DFT results

| Crystal | Symmetry | System | Theory | Remark | Surface energy [J/m2] |
|---|---|---|---|---|---|
| Au3 Rh2 Zn4 | P-3m1 | (10-10) surface plane, film thickness 14.8 Å | DFT (r2SCAN) | - | 1.5 |
| Mo5 V4 | C2/m | (110) surface plane, film thickness 7.4 Å | DFT (r2SCAN) | - | 3.2 |
| S1 Sb1 Sc2 | Pnma | (001) surface plane, film thickness 19.6 Å | SCAN+rVV10 | doubtful: it includes the strain energy of another functional's geometry | 1.6 |
| Al1 Lu1 Si1 | Cmcm | (110) surface plane, film thickness 14.7 Å | DFT (r2SCAN) | - | 1.6 |
| Ga1 In1 Zn1 | C2/m | (001) surface plane, film thickness 17.9 Å | hybrid DFT (HSE06) | doubtful: it includes the strain energy of another functional's geometry | 0.8 |
| Au1 In1 Sc1 | P63/mmc | (10-10) surface plane, film thickness 8.3 Å | PET-MAD-S 1.6 (machine-learned potential) | - | 1.3 |
| Ge1 Hf1 Ta1 | I4/mmm | (100) surface plane, film thickness 7.7 Å | DFT (r2SCAN) | - | 2.5 |
| Si3C | Cmcm | (001) surface, 6.6 Å film | DFT (PBEsol) | - | 1.7 |
| PtSnS | Pca21 | (100) surface, 6.1 Å film | DFT (PBEsol) | - | 0.7 |
| CaY5Se6 | C2/m | (010) surface, 12.1 Å film | DFT (PBEsol) | - | 1.0 |
| Au1 Li1 S2 | C2/m | (110) surface plane, film thickness 12.6 Å | SCAN | doubtful: it includes the strain energy of another functional's geometry | 1.2 |
| Ir8Pt | I4/mmm | (101) surface, 13.9 Å film | r2SCAN+SOC | doubtful: it includes the strain energy of another functional's geometry | 2.9 |